- BaCaO10Ru3 in Cm: PBEsol+DMFT calculated band-gap energy 0.00 eV
- AuGa2Zr in P4/mmm, neutral Zr antisite on the Au site, 32-atom simulation cell: r2SCAN mean outward displacement of first-shell atoms from the defect site 0.051 Å, maximum host-atom displacement 0.551 Å
- InGe6Te8 in R-3, sheet, 1 layer: rev-vdW-DF2 WF 5.28 eV
- B3GaIn4Sb8 in P3m1: MS-B86bl (remark: doubtful: the cell isn't fully relaxed) heat of formation 0.30 eV per atom
- Nb3Ta2Zr in P4/mmm: HLE17 DOS within ~0.4 eV of EF 1.520 states/eV per atom
- HfMo2O8 (hafnium molybdate), neutral Mo monovacancy in a sheet, 33-atom simulation cell: WC (remark: doubtful) electron affinity (EA) 6.87 eV
- HfO8SiTi2 in P2/m, neutral O monovacancy (next to 2 Hf and 1 Ti), 48-atom simulation cell: AK13 total magnetization of the cell 2.001 Bohr magnetons, maximum local spin moment 0.410 Bohr magnetons
- Cr4Ru in I4/m, (100) surface plane, d_slab = 9.6 Å: HSE06 calculated band-gap energy 0.00 eV
- Co6TaTi8W in I4/mmm: r2SCAN DOS within ~0.4 eV of EF 1.047 states/eV per atom, mixing energy relative to Ti4WCo3 and Ti4TaCo3 in the P4/mmm structure 8.902 meV atom⁻¹
- RhPt5, (100) film, about 10 Å thick, with Ir for the outermost Pt: r2SCAN calculated band-gap energy 0.00 eV
- AgLaZn2 in Pnma: BLYP (remark: doubtful: it includes the strain energy of another functional's geometry) heat of formation -0.34 eV per atom
- GaSb (gallium(III) antimonide) in P42/mnm, (001) surface plane, d_slab = 6.5 Å: HSE06 ionization energy 5.03 eV; vs experiment: GaSb (F-43m): ionisation energy 4.76 eV
- β-AuTi3 in Pm-3n, vanadium dopant on an Au site, 1-in-8 replacement: PBEsol DOS within ~0.4 eV of EF 1.225 states/eV per atom
- Cd2MgSSe2 in Imm2: PBE0-1/3 calculated max. energy gap near EF 3.416 eV, calculated electronic gap between occupied and empty levels 3.416 eV
- Y3SnTe2 in C2/m, Zr substituting for Y (site 2 of 2), 1 in 15: HSE06 DOS within ~0.4 eV of EF 0.323 states/eV per atom
- AsP in P21/m, sheet, 3 layers: r2SCAN+D4 electron affinity (EA) 4.37 eV
- Ni2Sc2Zn in Immm, (010) surface plane, d_slab = 7.7 Å: r2SCAN WF 3.85 eV
- Cs2GeBr6 in Fm-3m, (110) surface, 11.3 Å film: HSE06 electron affinity (EA) 4.86 eV
- BiLa2Te in R-3m, P dopant on a Te site, 1-in-7 replacement: r2SCAN+SOC DOS within ~0.4 eV of EF 0.446 states/eV per atom
- ordered Hf0.5Ti1.5Ni2GaBi in C2: HSE06 Hf–neighbour distance averaged over the 10 closest atoms 2.799 Å, Ti–neighbour distance averaged over the 10 closest atoms 2.778 Å
- Sr2CuO3 (distrontium copper trioxide) in Immm, Re dopant on a Sr site, 1-in-10 replacement: PBEsol DOS within ~0.4 eV of EF 0.211 states/eV per atom
- ScZrRh2 in Fm-3m: PBEsol cell volume per atom 16.7 Å3/atom
- CaMn2NP, slab cut parallel to the (100) plane, approximately 7 Å thick, indexed in the ordered unit cell, with Fe on the outermost Mn sites: HSE06 magnetic moment per atom 1.12 μB per atom
- Pd14ScV in P4/mmm, neutral Pd monovacancy (site 4 of 5), 32-atom simulation cell: r2SCAN mean outward displacement of first-shell atoms from the defect site -0.047 Å, maximum host-atom displacement 0.103 Å